| formula | symmetry | theory | result |
|---|---|---|---|
| Os2NiTlO8 | P-3 | r²SCAN+U | size of the spin moment per nickel atom with spin-orbit interaction included 1.58 Bohr magnetons; size of the spin moment per osmium atom with spin-orbit interaction included 0.45 Bohr magnetons; total spin magnetic moment with spin-orbit coupling 0.93 μB per formula unit |
| PdCdLa2O6 | P21/c | r²SCAN shifted to the HSE06 gap | n at 589 nm along the indicatrix axis 51° from the crystallographic c axis 2.49; 589 nm refractive index along an indicatrix axis inclined at 16° to a 2.53; refractive index along the b axis at 589 nm 2.55 |